## gaseous Rh(NH3), name: amminerhodium
ωB97M-V//ωB97X-D3(BJ) results
Rh 5s component of the MO hosting the attached electron after dissociation of the anion: 97 %
r_rms of the excess-electron orbital (fragmented anion): 2.5 Å